DFT results

HSE06 run on chalcopyrite cadmium silicon diarsenide in I-42d, no. 122, Si(2p3/2) photoemission peak finished: binding energy from the valence band top = 99.87 eV
r2SCAN run on AlMg2AgSe4 in I-42m, no. 121, Ag(3d) photoemission peak, reference: silver, in space group 225 finished: binding energy from the valence band top = 367.07 eV, binding energy shift = -1.23 eV, initial state part of the shift = -2.37 eV, screening part of the shift = 1.13 eV
HSE06 run on BiGd3O3 in C2/m, no. 12, O(1s) photoemission peak finished: binding energy from the valence band top = 530.20 eV
HSE06 run on Ti4SrBa3O12 in I4mm, no. 107, Ti(2p3/2) photoemission peak finished: binding energy from the valence band top = 455.54 eV
HSE06 run on MgC2 in P42/mnm, Mg 2p3/2 core level finished: binding energy from the valence band top = 47.99 eV
HSE06 run on hexagonal barium aluminum oxide in P6_3, no. 173, Al(2p3/2) photoemission peak finished: binding energy from the valence band top = 70.26 eV
r2SCAN run on ZrVO4 in P2/c, O 1s core level, reference: IrO2, in space group 136 finished: binding energy from the valence band top = 529.60 eV, binding energy shift = -0.40 eV, initial state part of the shift = -1.45 eV, screening part of the shift = 1.05 eV
HSE06 run on Zn(H2PO2)2 in Pmma, Zn 2p3/2 core level finished: binding energy from the valence band top = 1016.31 eV
r2SCAN run on Zr3GeO8 in I-42m, O 1s core level, reference: IrO2, in space group 136 finished: binding energy from the valence band top = 528.07 eV, binding energy shift = -1.93 eV, initial state part of the shift = -3.50 eV, screening part of the shift = 1.57 eV
HSE06 run on Gd2SrO4 in Pnma, no. 62, Sr(3d5/2) photoemission peak finished: binding energy from the valence band top = 129.70 eV
r2SCAN run on BaTiOF4 in Pbcm, Ti 2p core level, reference: titanium, in space group 194 finished: binding energy from the valence band top = 455.72 eV, binding energy shift = 1.92 eV, initial state part of the shift = -0.62 eV, screening part of the shift = 2.55 eV
r2SCAN run on tetragonal β-bismuth sesquioxide, Bi(4f) photoemission peak, reference: bismuth, in space group 166 finished: binding energy from the valence band top = 156.97 eV, binding energy shift = -0.03 eV, initial state part of the shift = -1.20 eV, screening part of the shift = 1.18 eV
HSE06 run on CaSr3O4 in Cmmm, no. 65, Sr(3d5/2) photoemission peak finished: binding energy from the valence band top = 129.14 eV
HSE06 run on SnBi12O20 in I23, no. 197, Bi(4f7/2) photoemission peak finished: binding energy from the valence band top = 155.31 eV
r2SCAN run on Ga7AlAs8 in F-43m, As 3d core level, reference: arsenic, in space group 166 finished: binding energy from the valence band top = 40.40 eV, binding energy shift = -1.30 eV, initial state part of the shift = -1.63 eV, screening part of the shift = 0.33 eV
HSE06 run on 3R-NbS2 in R3m, S 2p3/2 core level finished: binding energy from the valence band top = 160.40 eV
r2SCAN run on GaAlP2 in R3m, P 2p core level, reference: CoP, in space group 62 finished: binding energy from the valence band top = 127.58 eV, binding energy shift = -1.92 eV, initial state part of the shift = -2.56 eV, screening part of the shift = 0.64 eV
HSE06 run on powellite (calcium molybdenum oxide), Mo(3d5/2) photoemission peak finished: binding energy from the valence band top = 228.45 eV
HSE06 run on wurtz-stannite GaCd2AgS4, S(2p3/2) photoemission peak finished: binding energy from the valence band top = 160.34 eV
r2SCAN+U run on kagome-staircase nickel orthovanadate, V(2p3/2) photoemission peak finished: binding energy from the valence band top = 517.20 eV
HSE06 run on Zn2SeS in R3m, no. 160, Se(3d5/2) photoemission peak finished: binding energy from the valence band top = 52.56 eV
r2SCAN run on Ca2PO3N in Pnma, no. 62, N(1s) photoemission peak, reference: TiN, in space group 225 finished: binding energy from the valence band top = 395.01 eV, binding energy shift = -2.16 eV, initial state part of the shift = -3.82 eV, screening part of the shift = 1.67 eV
r2SCAN run on GdNbO4 in C2/c, O 1s core level, reference: IrO2, in space group 136 finished: binding energy from the valence band top = 527.74 eV, binding energy shift = -2.26 eV, initial state part of the shift = -3.58 eV, screening part of the shift = 1.32 eV
HSE06 run on tetragonal AISe, Se(3d5/2) photoemission peak finished: binding energy from the valence band top = 52.83 eV